DFT results

ZnCd3Te2Se2 [Cmm2, #35]
functional: PBE
electron effective mass: 0.05 m_e